Computed values

| formula | symmetry | system | theory | remark | result |
|---|---|---|---|---|---|
| ZrTiZnGa | I-4m2 | (100) surface plane, 8.3 Å thin film | vdW-DF2 | - | average DOS within approximately ±0.2 eV of the Fermi level 1.090 states/eV per atom |
| ordered CdSn0.5Ge0.5As2 | I-42m | (100) surface plane, 5.9 Å thin film | PET-OMat-S (machine-learned potential) | - | E_surf 0.46 J m⁻² |
| PtZn3 | Pmmn | (100) surface plane, 6.5 Å thin film | r2SCAN meta-GGA | - | nearest-neighbor distance averaged over all atoms 2.612 Å; distance between the top and bottom atomic planes of the slab 4.601 Å; shortest nearest-neighbor distance 2.573 Å |
| NbW3S6Se2 | Imm2 | substitutional As impurity at the Se site, 1/4 substitution | r²SCAN+D3(BJ)-ATM+SOC | doubtful: it includes the strain energy of another functional's geometry | substitutional energy 1.64 eV |